Simulation summary

binary-encounter-Bethe (BEB) theory on Hartree-Fock orbitals with an ωB97M-V threshold predicts that gaseous Al(iPr) (name: isopropylaluminium) (remark: this method missed its lab check) has a maximum total electron-impact ionization cross section of 12.3 Å².
binary-encounter-Bethe (BEB) theory on Hartree-Fock orbitals with an ωB97M-V threshold gives gaseous SnCl3(NiPr2) (name: trichloro(diisopropylamido)tin) (remark: this method missed its lab check) a maximum total electron-impact ionization cross section of 29.2 Å².
binary-encounter-Bethe (BEB) theory on G0W0 levels//ωB97X-D3(BJ) predicts that gaseous CrH (name: chromium monohydride) (remark: not checked against measurements) has a maximum total electron-impact ionization cross section of 5.61 Å² and an electron energy E_max at peak ionization cross section of 72 eV.
binary-encounter-Bethe (BEB) theory on G0W0 levels//ωB97X-D3(BJ) predicts that gaseous SnMeBr (name: bromo(methyl)tin) (remark: this method missed its lab check) has a maximum total electron-impact ionization cross section of 12.5 Å².